DFT results

Task: estimate the DFT-r2SCAN result for Hf₃NiPt₂AlSnSb (space group Imm2, no. 44).
Answer: ρ 11.57 g cm⁻³, ΔE vs. competing phases 61 meV per atom and cohesive energy 5.85 eV/atom

Task: estimate the r2SCAN+rVV10 result for NaGeB₃ (space group Cmcm, no. 63).
Answer: ρ 3.44 g cm⁻³, ΔE vs. competing phases -17 meV per atom and cohesive energy 4.94 eV/atom

Task: estimate the DFT-r2SCAN result for BeGa₂Al₂O₇ (space group P2₁, no. 4).
Answer: ρ 4.91 g cm⁻³ and cohesive energy 5.71 eV/atom

Q: What does DFT-r2SCAN give for Cs3Ga13As10 (space group R-3)?
A: The ρ is 5.34 g cm⁻³, the ΔE vs. competing phases is 40 meV per atom and the cohesive energy is 3.01 eV/atom.

Q: What does r2SCAN+rVV10 give for LiLu2CuSe4 (space group R3m)?
A: The ρ is 6.95 g cm⁻³, the ΔE vs. competing phases is 15 meV per atom and the cohesive energy is 4.83 eV/atom.

Task: estimate the DFT-r2SCAN result for MgZnHfO₄ (space group P4₁22, no. 91).
Answer: ρ 6.79 g cm⁻³, ΔE vs. competing phases 41 meV per atom and cohesive energy 5.89 eV/atom

Task: estimate the r2SCAN+rVV10 result for CaIn2Te4 (space group R-3m).
Answer: ρ 5.09 g cm⁻³ and cohesive energy 3.31 eV/atom

Task: estimate the DFT-r2SCAN result for lanthanum cobaltite (LaCoO₃) (space group R3̄c, no. 167).
Answer: ρ 7.41 g cm⁻³
Measurements on it find a density of 7280 kg/m³, or 7.28 g/cm³ (298 K, theoretical density from lattice constants).